Hf2Zr3Se7Te3 in P1, As substituting for Se (site 4 of 7), 1 in 14
functional: rev-vdW-DF2
remark: doubtful: it includes the strain energy of another functional's geometry
substitution energy: 1.62 eV

V3CrMn in C2/c, Cu substituting for Mn, 1 in 6
functional: WC
remark: doubtful: it includes the strain energy of another functional's geometry
substitution energy: 1.37 eV